chlorine-on-oxygen substitutional defect in InGaZnO₄ (amorphous, low density, 5.53 g/cm³), mean of the values at the individual sites
functional: r2SCAN + transition-state theory
remark: a learned potential made the glass; not checked against measurements; a lower hop is often missed; one hop doesn't show how mobile it is
log₁₀ of the minimum-barrier Cl site-to-site hop rate (per s), charge +1, at 100 °C: 0.7
log₁₀ of the minimum-barrier Cl site-to-site hop rate (per s), charge +1, at 250 °C: 4.2
log₁₀ of the minimum-barrier Cl site-to-site hop rate (per s), charge +1, at 400 °C: 6.2

reaction TiI4(g) + 2 SiHCl3(g) + 2 H2(g) → TiSi(s) + SiCl4(g) + 2 HCl(g) + 4 HI(g)
functional: ωB97M(2) with measured sublimation enthalpies and rev-vdW-DF2's formation energy of the solid
remark: the same calculation in ωB97M-V missed its lab check
reaction enthalpy at 298 K: 4.06 eV

zircon (ZrSiO₄), F dopant on an O site (FO), charge 0, spin 1/2, about Cs symmetry, nucleus: Zr with 7 O at 2.06 to 2.28 Å and 1 F at 2.28 Å, 3.91 Å from the atom with the most spin
functional: DD-PBE0 on HSE06 geometries
remark: not checked against measurements; this charge is never the stable one
quadrupole interaction constant eQV_zz/h for zirconium-91: -36.3 MHz

monoclinic ZrO₂, C–Sr complex (CO–SrZr), lowest-energy structure taken separately for each charge
functional: DD-r2SCAN
remark: not checked against measurements
ΔV_rel (q = +2, EF = EV): 13.7 Å^3
defect relaxation volume in charge state +2 at EF = E_CBM: 14.3 Å^3
change in formation energy per unit tensile biaxial strain in the (001) plane for charge state +2 with the Fermi level at the valence band maximum: -152 meV/%
formation energy change per unit tensile strain under [100] uniaxial stress, q = +2, EF at the valence band maximum: -12 meV/%

Ni₂Si (nickel silicide) in Pnma, no. 62, B interstitial migration, highest saddle point on the [010] migration path, B adjacent to 4 Ni and 2 Si
functional: r²SCAN
remark: rough, from a coarse k-mesh
trace of the relaxation volume tensor: 10.7 Å^3

initially bare GaAs(110), after adsorbing 17.7 F per nm², 1.35 nm² cell
functional: r2SCAN+rVV10
remark: a rebuilt layer, which a real surface needn't reach
mean Bader atomic charge qB of added F bonded to 2 neighboring Ga, one or more of them over 0.6 Å higher than the F: -0.76 e
mean bonded F–Ga interatomic distance for introduced fluorine (coordinated by 2 Ga, at least one exceeding its height by more than 0.6 Å): 1.942 angstrom

one Mg atom on free-standing monolayer 1H-MoSe2 with O in place of one Se of the upper face, at the transition state for passing through
functional: r2SCAN+rVV10
d_min(Mg–Mo): 2.65 angstrom
energy cost of deforming the sheet: 6.36 eV

monoclinic HfO2 in P21/c, La on Hf's site next to Nb on Hf's site, charge -1, spin 1/2, about C1 symmetry, nucleus: Nb with 7 O at 1.97 to 2.27 Å, part of the defect and with the most spin
functional: DD-PBE0 on HSE06 geometries
atomic spin population (Voronoi partitioning): 0.753 electrons

GaP (gallium phosphide), Au dopant on a Ga site (AuGa), charge -1, spin 1/2, about Cs symmetry, nucleus: Au with 4 P at 2.40 to 2.42 Å, part of the defect, 2.42 Å from the atom with the most spin
functional: DD-PBE0 on HSE06 geometries
remark: transition-metal guests' couplings missed their lab check; the orbital term is left out, and may be large
¹⁹⁷Au Fermi contact term a_iso: -35.5 MHz
b(¹⁹⁷Au) (A∥ = A_iso + 2b): 13.7 MHz

CoSi in P213, Cl migration by the interstitial mechanism, under 1 bar each of HCl and H2, as if the solution stayed dilute and no compound formed
functional: r2SCAN + harmonic transition-state theory
remark: not checked against measurements; the small cell strains the interstitial, raising its energy; the small cell strains the saddle, raising its energy; one saddle of the network is mostly a move of host atoms, with an assumed prefactor; an unconverged hop may be higher; a lower path may have been missed
base-10 logarithm of the permeability in atoms per meter per second at 100 °C: -126.5
base-10 logarithm of the permeability in atoms per meter per second at 400 °C: -63.0
base-10 logarithm of the permeability in atoms per meter per second at 800 °C: -33.5

BN in F4̄3m, no. 216, B PKA, one 74 eV recoil event along [0.34 0.92 -1] in a 184-atom cell at 0 K, 4-fold coordinated by N, launched 49° from the vector to a bonded neighbour, initial line of flight passing 0.6 Å from the B atom 2.5 Å ahead
functional: RPBE on r2SCAN geometries
remark: not checked against measurements
maximum potential energy along the trajectory relative to the perfect crystal: 54.14 eV

amorphous indium gallium zinc oxide with an atomic ratio of In:Ga:Zn = 1:3:6, O atom (neighbours Ga at 1.94 Å (which has 4 O), Zn at 2.00 Å (5 O), Zn at 2.03 Å (4 O), In at 2.17 Å (5 O); 2.52 Å from the defect) at an O vacancy (charge +2; the missing O was bonded to 1 In, 1 Ga and 2 Zn; nearest metals Ga at 2.2 Å, Zn at 2.2 Å, Zn at 2.3 Å, In at 2.5 Å and Zn at 2.9 Å)
functional: r²SCAN
remark: such values missed their lab check; a learned potential made the glass
¹⁷O quadrupole coupling constant (C_Q): 3.35 MHz
EFG tensor asymmetry: 0.45

bare Ir(111), ordered monolayer of the amine C12H27N (R-NH2 → RNH2*, R = dodecyl), 3.93 molecules per nm², 1 per cell
functional: rev-vdW-DF2
remark: this kind of calculation missed its lab check
monolayer thickness (top atom of the uncoated surface to top atom of the molecules, excluding H): 12.4 angstrom

Q³ α-cristobalite SiO₂(101) surface (4.9 SiOH nm⁻²), band of the O-H stretch of weakly hydrogen-bonded OH bonded to Si (the higher in wavenumber of 2 such; 3 modes per cell) at the reacting site before the step O-H* + HfCl4 → O-HfCl3* + HCl, computational cell 1.6 nm² in area
functional: GGA-PBEsol
remark: such values missed their lab check in r2SCAN+rVV10
mean harmonic wavenumber weighted by IR intensity: 3588 1/cm

4-layer GaSe slab stacked AbbA BaaB AbbA BaaB from bottom to top, anion positions in capital letters, lowest atomic plane first
functional: HSE06 on r2SCAN+rVV10 geometries
remark: not checked against measurements
VBM energy at 0.08 of the Γ→M path referenced to the vacuum level above: -5.739 eV
layer 1 contribution to the VBM (layers counted from the bottom): 14 %
layer 2 contribution to the VBM (layers counted from the bottom): 36 %
layer 3 contribution to the VBM (layers counted from the bottom): 36 %
layer 4 contribution to the VBM (layers counted from the bottom): 14 %
CBM at Γ vs. vacuum (top surface): -3.602 eV

polar orthorhombic HfO₂ (space group 29) with cation-site Gd at 6.25% and compensating O vacancies on 1.56% of the O sublattice, (001) epitaxial film, biaxial strain of +2%, alloy modelled by one Hf₃₀Gd₂O₆₃ SQS, spatially uniform switching where the spacer layers turn polar and the polar layers turn into spacers
functional: HSE06 on r2SCAN+rVV10 geometries
remark: 4f levels left out
computed electronic band gap (at the transition state): 5.0 eV